{"formula": "C6H8ClNO3", "sg": "P21/c", "xc": "r2SCAN+rVV10", "field gradient Vzz (N) [×10²¹ V/m²]": 1.85, "field gradient's asymmetry (N)": 0.10, "quadrupole coupling size (N) [MHz]": 0.914, "highest NQR line (N) [MHz]": 0.707, "field gradient Vzz (Cl) [×10²¹ V/m²]": 2.84, "field gradient's asymmetry (Cl)": 0.86}
{"formula": "Mn2RhPt9", "sg": "P4/mmm", "xc": "DFT (r2SCAN)", "field gradient Vzz (Mn) [×10²¹ V/m²]": 0.00, "field gradient Vzz (Rh) [×10²¹ V/m²]": -2.19, "field gradient's asymmetry (Rh)": 0.00}